Calculated properties

According to r2SCAN, Cu3GaAl2Se6 (111) (space group C2) (3 Se termination above 3 Al, 3 Se and Ga2Al, from the bulk band edges) has an electron affinity (EA) of 4.20 eV.

At the HSE06 level, huntite-type terbium iron borate (10-11) (O termination above O and B, from the bulk band edges) (remark: 4f levels left out) shows an electron affinity (EA) of 4.32 eV.

According to r2SCAN+U, the (100) surface of MnCrF4 (space group P21/c) (ending in F over Cr, from the bulk band edges) has an electron affinity (EA) of 2.17 eV.

According to HSE06, TbCuS2 (102) (space group P21/c) (Cu termination above Tb, from the bulk band edges) (remark: 4f levels left out) has an electron affinity (EA) of 3.08 eV.

At the HSE06 level, cubic cesium germanium bromide (221) (CsBr termination above GeBr2, from the bulk band edges) shows an electron affinity (EA) of 3.15 eV.

At the r2SCAN level, a (10-10) slab of aluminum iodate (Al(IO3)3) (space group P63) (O termination above O, I and O, from the bulk band edges) shows an electron affinity (EA) of 4.66 eV.

According to HSE06, C8H10Cl2MnN4O2 (110) (space group C2/c) (Cl termination above a half-occupied layer of H and H, from the bulk band edges) has an electron affinity (EA) of 3.75 eV.

According to HSE06, K2NiF4-type rubidium tetrachlorocadmate (101) (a half-occupied layer of Cl termination above Rb, from the bulk band edges) has an electron affinity (EA) of 2.52 eV.

At the r2SCAN+rVV10 level, C6H8Li2O4 (001) (space group P-1) (H termination above H and 2 H, from the bulk band edges) shows an electron affinity (EA) of 0.64 eV.

According to r2SCAN, the (10-14) surface of Y2CS (space group R-3m) (ending in Y over CS, from the bulk band edges) has an electron affinity (EA) of 3.50 eV.

At the r2SCAN+rVV10 level, ordered Cd0.5Zn0.5Se (001) (space group P-4m2) (a half-occupied layer of Cd termination above Se, from the bulk band edges) shows an electron affinity (EA) of 4.16 eV.

At the r2SCAN level, the (20-1) surface of Li2O2 (space group C2/m) (ending in Li over O, from the bulk band edges) shows an electron affinity (EA) of 0.86 eV.

At the HSE06 level, Ag4MnSb2S6 (001) (space group P21/c) (S termination above Sb, from the bulk band edges) shows an electron affinity (EA) of 3.82 eV.

According to r2SCAN+U, Mg2NiO3 (010) (space group Immm) (Mg2NiO3 termination above Mg2NiO3, from the bulk band edges) has an electron affinity (EA) of 1.07 eV.

At the r2SCAN level, the (21-30) surface of 10H-ZnS (space group P63mc) (ending in ZnS (out of Zn3S3) over half a plane of Zn4S4, Zn2S2 (out of Zn3S3) and Zn3S3, from the bulk band edges) shows an electron affinity (EA) of 3.62 eV. Measurements on ZnS (phase not stated) find an electron affinity of 3.82 eV (300 K).

At the r2SCAN+rVV10 level, InAsS3 (001) (space group Pnma) (S termination above As, from the bulk band edges) shows an electron affinity (EA) of 5.19 eV.